Computed values

gas-phase ion-pair formation e⁻ + AsH2Et → AsHEt⁺ + H⁻ + e⁻
functional: r2SCAN-D4//ωB97X-D3(BJ)
remark: not checked against measurements
thermochemical threshold energy at 0 K: 10.31 eV

gas-phase dipolar dissociation e⁻ + MoBr2(CO)3 → MoBr2(CO)2⁻ + CO⁺ + e⁻
functional: PBE0-D3(BJ)//ωB97X-D3(BJ)
remark: not checked against measurements; a ground state's spin is unsure
thermochemical threshold energy at 0 K: 12.17 eV

gas-phase ion-pair formation e⁻ + SnF4(SMe2) → SnF4⁻ + Me2S⁺ + e⁻
functional: r2SCAN-D4//ωB97X-D3(BJ)
remark: not checked against measurements
thermochemical threshold energy at 0 K: 6.93 eV

gas-phase dissociative electron attachment e⁻ + VO(OMe)2 → VO(OMe)⁻ + OCH3
functional: r2SCAN-D4//ωB97X-D3(BJ)
remark: not checked against measurements
thermochemical threshold energy at 0 K: 3.11 eV

gas-phase dissociative electron attachment e⁻ + GaMe2(OSiH3) → GaMe(OSiH3) + CH3⁻
functional: B2GP-PLYP-D3(BJ)//ωB97X-D3(BJ)
remark: not checked against measurements
thermochemical threshold energy at 0 K: 3.18 eV

ion-pair production in the gas phase (e + GeCl4 → GeCl3⁺ + Cl⁻ + e)
functional: CCSD(T)//ωB97X-D3(BJ)
remark: not checked against measurements
thermochemical threshold energy at 0 K: 8.75 eV

gas-phase ion-pair formation e⁻ + GeMe2Et → GeMe2⁻ + C2H5⁺ + e⁻
functional: B2GP-PLYP-D3(BJ)//ωB97X-D3(BJ)
remark: not checked against measurements
thermochemical threshold energy at 0 K: 9.50 eV

the gas-phase ion-pair formation e⁻ + SnMe3(SMe) → SnMe2(SMe)⁺ + CH3⁻ + e⁻
functional: r2SCAN-D4//ωB97X-D3(BJ)
remark: not checked against measurements
thermochemical threshold energy at 0 K: 9.08 eV